Computed values

| Compound | Symmetry | Case | Method | Volume per atom [A^3/atom] |
|---|---|---|---|---|
| GaAlP2 | P3m1 | at 10 GPa | MACE-MPA-0 (machine-learned potential) | 19.1 |